Calculated properties

compound  space group  theory  result
Tutton salt Cs<sub>2</sub>Mn(SeO<sub>4</sub>)<sub>2</sub>·6H<sub>2</sub>O  -  r²SCAN+U  mean Bader basin volume (Cs) 37.2 Å³; mean Bader basin volume (Mn) 10.3 Å³; mean Bader basin volume (H) 1.8 Å³; mean Bader basin volume (Se) 8.7 Å³; mean Bader basin volume (O) 18.7 Å³
RuNi<sub>2</sub>V  No. 123  r2SCAN  reflectance (450 nm) 67 %; reflectance (550 nm) 69 %; reflectance (633 nm) 69 %; reflectance (650 nm) 69 %